First-principles data

Calculations on HfCl4 adsorbed on a full inhibitor layer of 1,2,4-triazole (bound by triazole + OH* → C2H2N3* + H2O; 4.2 per nm²), less one molecule per cell, on amorphous HfO2 with 6.7 OH/nm² (surface cell area 1.19 nm²) with transition-state theory on ωB97M-V//r²SCAN+rVV10 (remark: not checked against measurements; one patch of a glass that a learned potential made; the adsorbed precursor has a lower state, perhaps behind a barrier; with estimated vibrations) yield an Arrhenius activation energy of molecular desorption at 250 °C of 1.49 eV, a log10 of the molecular desorption rate constant in s⁻¹ at 150 °C of -0.3, a log10 of the molecular desorption rate constant in s⁻¹ at 250 °C of 3.1 and a log10 of the molecular desorption rate constant in s⁻¹ at 350 °C of 5.4.